Compound	Symmetry	Case	Functional	Remark	Result
reaction Ti(N(CH3)2)2Cl2* → Ti(N(CH3)2)Cl2* + N(CH3)2* on Al-terminated γ-TiAl(110) precovered with 7.3 Cl per nm²	-	lateral cell area: 1.37 nm²	r²SCAN+rVV10//rev-vdW-DF2	the same calculation in rev-vdW-DF2 missed its lab check on clean surfaces' barriers; the surface itself rearranges; the layer rearranges into a lower form than its reference; the layer has a lower arrangement that the search missed; counts from the reactant's rearranged layer; the top may be too high, as its layer is in a higher form than the reactant's; the search may have missed a lower arrangement of the layer; may include a further rebuilding of the surface; the layer is metastable; the slab's lower magnetic state isn't used	energy barrier for the surface reaction from the adsorbed initial state 0.84 eV
Ru(tmm)(CO)3 adsorbed on Al/Ru-terminated RuAl(110)	-	tmm: trimethylenemethane	detailed balance with unit sticking on optB88-vdW//rev-vdW-DF2	the same calculation in rev-vdW-DF2 missed its lab check on binding energies; a pose with a barely broken bond is lower; some starts fell apart, so it may be short-lived	desorption rate constant at 200 °C, log10(k/s⁻¹) -11.7; desorption rate constant at 300 °C, log10(k/s⁻¹) -6.3; desorption rate constant at 400 °C, log10(k/s⁻¹) -2.6
aqueous cleavage of the Ge-Si bond of Ge(OH)2-Si on an edge of a ten-atom cage cut from silicon and capped with H, as on a (100) face, with Si elsewhere (a cluster model of SiGe) by HF2⁻	-	with 3 extra explicit water molecules and 1 M etchant, via an associative route	r²SCAN-D4/SMD//B3LYP-D4	this method missed its lab check	ΔGRC relative to isolated reactants (T = 25 °C) 9.5 kJ mol⁻¹; first transition-state free energy referenced to the reactants at infinite separation (germanium–fluorine bond formation, 25 °C) 42.4 kJ mol⁻¹; ΔG(INT1, adduct) at 25 °C relative to separated reactants 29.0 kJ mol⁻¹; free energy of the second transition state (Ge–Si bond breaking) relative to the isolated reactants at 25 °C 98.9 kJ mol⁻¹; ΔG(IM2) relative to isolated reactants (bond cleaved, new group on central atom, T = 25 °C) 92.0 kJ mol⁻¹; relative free energy of TS3 (3 H transfers, 25 °C, isolated reactants = 0) 95.0 kJ mol⁻¹
N vacancy with added H near the interface of Si3N4 on the polar faces of GaN	-	GaN(000-1)/a-Si3N4, N face, interface 2, distance 1.4 Å into a-Si3N4	DFT (r2SCAN)	one site in one model; not checked against measurements	Eb,H (positive if bound) w.r.t. interstitial H 1.8 Å into amorphous Si3N4 at EF = EC(GaN) 0.06 eV
4H-SiC	-	F-on-C substitution paired with a vanadium-on-Si substitution, 4H polytype, charge +1, spin 3/2, on the hexagonal site of C and the quasi-cubic site of Si, about C1 symmetry, nucleus: Si with 4 C at 1.85 to 1.89 Å, 3.08 Å from the atom with the most spin	DD-PBE0 on HSE06 geometries	this charge is never the stable one; a state with opposed spins is lower; the ground state is unsure; the isotropic part lacks core polarization	isotropic part of the ²⁹Si hyperfine tensor -21.1 MHz; ²⁹Si dipolar hyperfine coupling T (A∥ = a_iso + 2T) -0.72 MHz
SiO2 on Si0.75Ge0.25(110) strained to Si	-	Si dangling bond (backed by three Si, a centre of the Pb family) with N in place of the Si near the interface, 1.0 Å into the Si0.75Ge0.25 from interface 1	hybrid DFT (HSE06)	one site in one model; shallow levels aren't counted	charge state stable throughout the band gap of Si0.75Ge0.25 0.00 e
a bilayer of ZrSSe (S-Zr-Se from the bottom) on GaSe midway between AbbA BcA and AbbA CaB stacking	-	sites lettered from the bottom, anions in capitals, strained to a common lattice	HSE06-D3(BJ) on r²SCAN+rVV10 geometries	not checked against measurements; sensitive to the layer spacing, which this method didn't relax	ΔE relative to the AbbA BcA configuration 27.90 meV per unit cell
unsupported (001) nanosheet comprising 6 cationic layers of m-Hf0.5Zr0.5O2 (P21/c)	-	Hf and Zr in alternate planes, 2×1 cell, bare, doped with 1 Y for Hf and 1 interstitial H per 53 Å² cell, dopants in the second cation layer at the face with the lower vacuum level before doping	one-shot HSE06 on r²SCAN+rVV10 orbitals and geometries	the same calculation in r2SCAN+rVV10 missed its lab check; includes a move of the H to the surface	segregation energy of Y dopants from mid-film sites (negative if energetically favourable) -1.068 eV per Y
AuAl2	Fm-3m	Nb diffusing by the vacancy mechanism, at an Al lattice site with a paired Al vacancy, rich limits bounded by the pure elements or by spontaneously forming vacancies, no competing compounds included	RPBE on r²SCAN geometries	the same calculation in r2SCAN missed its lab check; diffusion in real samples may be far faster	Ea for diffusion, equilibrium cv, Au-rich 1.74 eV; Ea for diffusion, equilibrium cv, Al-rich 2.37 eV
monoclinic HfO2	P2_1/c	nearest-neighbor Lu_Hf–Sn_Hf pair, charge +1, spin 1, about C1 symmetry, nucleus: Hf with 7 O at 2.01 to 2.34 Å, 3.77 Å from the atom with the most spin	hybrid DFT (HSE06)	-	atomic spin population (Voronoi partitioning) -0.017 electrons; l = 0 projected spin population in the atom's PAW sphere -0.001 electrons; local p-channel spin population (PAW-sphere projection) -0.001 electrons; integrated d spin density inside the atomic PAW sphere -0.016 electrons
Zn2SnO4 (P4122) with 3.12% of the O sites occupied by H (1.5×10²¹ cm⁻³)	-	supercell with periodic neutral dopants, first shell 3 Zn and 1 Sn, lattice vectors of the undoped host (r2SCAN), local symmetry 1, scalar-relativistic (no SOC)	LAK on r²SCAN geometries	the same calculation in HSE06 missed its lab check; the Fermi level is uncertain	EF − EV 3.601 eV; blue shift of the absorption edge 1.333 eV
SiF3-Ge(GeH3)3 + H2O2 reaction in water (Si–Ge bond oxidation, cluster model of SiGe)	-	with 3 extra water molecules treated explicitly, 1 mol L⁻¹ etchant, oxidation via a multistep mechanism	ωB97M-V/C-PCM//B3LYP-D4	this method missed its lab check	ΔGRC relative to isolated reactants (T = 25 °C) 28.3 kJ mol⁻¹; free energy of TS1 (Si–O formation with H transfer) relative to the isolated reactants at 25 °C 38.2 kJ mol⁻¹; relative Gibbs energy of the intermediate adduct (25 °C, separated reactants taken as zero) 49.2 kJ mol⁻¹; ΔG‡ of TS2 measured from the separated reactants at 25 °C (Ge–O formation with Si–Ge and O–O scission and H transfer) 73.3 kJ mol⁻¹; ΔG of the product complex vs. separated reactants (25 °C) -417.9 kJ mol⁻¹
GaAs	-	nearest-neighbor O_As–Sn_Ga pair, most favourable atomic arrangement for each defect charge	hybrid DFT (HSE06)	the pair may not be bound	ε(+2/0) − E_VBM at ΔV/V = -1.5% (hydrostatic) 0.182 eV; ε(+2/0) − E_VBM at ΔV/V = +1.5% (hydrostatic) 0.259 eV; thermodynamic transition level +2/0 above the valence band edge for -2% biaxial strain on (001), in the most stable defect orientation 0.069 eV; thermodynamic transition level +2/0 above the valence band edge for +2% biaxial strain on (001), in the most stable defect orientation 0.139 eV; defect level E(+2/0) − Ev in the most stable orientation, uniaxially stressed along [110] to -1% strain 0.141 eV; defect level E(+2/0) − Ev in the most stable orientation, uniaxially stressed along [110] to +1% strain 0.194 eV
bare TiN(100)	-	surface Ti atom (bonded to 5 N, and to Cl of the adsorbate; level with the adsorbate-free surface's top heavy atom; one of 3 alike) beside intact adsorbed InCl3, coverage 0.86 per nm²	r²SCAN on r²SCAN+rVV10 geometries	partly dissociated, with a bond stretched by over 18%	Bader effective charge of titanium in the ground state 1.91 e; final-state Bader charge of Ti, including the core-hole charge 1.53 e; peak-to-peak variation of the initial-state titanium 2p3/2 shift among like atoms 0.06 eV
Co(0001) at a terrace loading of 1.2 F/nm²	-	etch step *Co + *F → CoF(g) (the Co is an adatom, and takes F from the terrace), A = 0.84 nm² per surface cell	r²SCAN+rVV10	-	Bader charge on the reacting F atom in the transition state -0.75 e
excess P atom in non-crystalline Ta4N5	-	relaxed from the largest voids, site-averaged	RPBE on r²SCAN geometries	the same calculation in r2SCAN missed its lab check; a learned potential made the glass; some hops don't start from their lowest state; some hops end in hardly any well; an estimate, as the glass settled further at some sites; single hops understate the barrier to diffusion	solution energy at the transition state of the lowest-barrier hop (bulk P reference) 2.03 eV